| Formula | System | Theory | Remark | Isotropic ¹⁷O hyperfine coupling [MHz] | Principal ¹⁷O hyperfine value (smallest in size) [MHz] | Principal ¹⁷O hyperfine value (middle in size) [MHz] | Principal ¹⁷O hyperfine value (largest in size) [MHz] |
|---|---|---|---|---|---|---|---|
| amorphous InGaZnO4 with a low mass density of 5.53 g cm⁻³ | O atom (neighbours Ga at 1.85 Å (which has 3 O), Zn at 2.04 Å (5 O), Zn at 2.06 Å (4 O), Zn at 2.09 Å (4 O); 2.77 Å from the defect) at an O vacancy (charge +1; the missing O was bonded to 2 In and 1 Ga; nearest metals Ga at 1.9 Å, In at 1.9 Å, In at 2.5 Å, Zn at 3.2 Å and In at 3.5 Å) | HSE06 on r2SCAN geometries | not checked against measurements; a learned potential made the glass; this form is never the stable one in HSE06 | -53.7 | -40.5 | -40.8 | -79.8 |